Computed values

EAM (force field) run on cubic AgMo7 (#229) finished: Voigt–Reuss–Hill shear modulus = 108.2 GPa, VRH-averaged elastic modulus E = 278.3 GPa, elastic modulus C11 = 365.3 GPa, elastic modulus C12 = 141.9 GPa, elastic modulus C44 = 106.0 GPa, isotropic Poisson ratio (VRH) = 0.286
PET-OMat-S (machine-learned potential) run on AlWMo (I4mm) finished: Voigt–Reuss–Hill shear modulus = 80.38 GPa, VRH-averaged elastic modulus E = 211.4 GPa, elastic modulus C11 = 280.4 GPa, elastic modulus C12 = 155.4 GPa, elastic modulus C13 = 148.8 GPa, elastic modulus C33 = 249.6 GPa